{"compound": "amorphous In-Ga oxide (In:Ga = 1:1)", "system": "O atom (bonded to 2 In and 1 Ga; 1.60 Å from the defect) at interstitial H (charge -1; as a hydroxyl; nearest metals Ga at 2.3 Å, Ga at 2.5 Å, In at 2.5 Å, In at 3.2 Å and In at 3.2 Å)", "method": "r²SCAN", "remark": "such values missed their lab check; a learned potential made the glass; metals trap two of the electrons, and in HSE06 such forms are almost never as stable as charge +1; includes a lasting rearrangement of the glass; the sign means little, as η is near 1", "C_Q (e²qQ/h) of ¹⁷O [MHz]": 2.78, "quadrupole asymmetry parameter η": 0.94}